First-principles data

formula  functional  valence offset (film less substrate) [eV]  conduction offset (film less substrate) [eV]
trigonal hafnium diselenide (0001)/monoclinic tantalum pentoxide (110) interface  r2SCAN+rVV10 with HSE06 band edges  0.859  -2.83